DFT results

HSE06 gives Hg3Au2S4 [Pban] a calculated VBM–CBM gap of 2.4 eV.
r²SCAN+rVV10 gives RbBiCo2O6 [P312] (no spin) a calculated VBM–CBM gap of 1.7 eV.
r²SCANh predicts that KSnN [P6₃mc, no. 186] has a calculated VBM–CBM gap of 2.1 eV.
PBE predicts that Li₆B₇C₅ [P-62m, no. 189] has a calculated VBM–CBM gap of 0.0 eV.